First-principles data

r²SCAN gives substitutional Ni on Si sites at the (110) twin boundary of MnP-type NiSi (substituting for Si 1.9 Å from the boundary plane, one antisite atom per 0.68 nm²) (remark: not checked against measurements) a segregation energy relative to a substitutional site in bulk NiSi (negative = favorable segregation) of -0.35 eV.